Computed values

diamond cubic silicon (space group No. 227), Cu at a substitutional site (Cu_Si), charge -2, spin 1/2, about Cs symmetry, nucleus: Si with 4 Si at 2.36 to 2.37 Å, 2.37 Å from the atom with the most spin, mean of 2 alike / PBEsol on HSE06 geometries (remark: the isotropic part lacks core polarization) / ²⁹Si isotropic hyperfine coupling constant: -11.7 MHz / anisotropic ²⁹Si hyperfine constant b (A∥ = a + 2b): -2.45 MHz